{"compound": "PdAg2O2", "space_group": "Immm, #71", "system": "(100) facet, 10.7 Å film", "method": "MACE-MPA-0 (machine-learned potential)", "surface energy γ [J m-2]": 1.09}
{"compound": "Cu5Ni", "space_group": "C2/m, #12", "system": "(100) facet, 11.4 Å film", "method": "PBE", "DOS near EF (about ±0.2 eV) [states/eV per atom]": 0.445}